Formula  Symmetry  Theory  Mixing enthalpy with respect to Cm Hg₃Zn₃Se₄Te₂ and Cm Hg₃Zn₃S₄Te₂ [meV per atom]
Hg₃Zn₃SeS₃Te₂  Cm, No. 8  DFT (PBEsol)  -0.062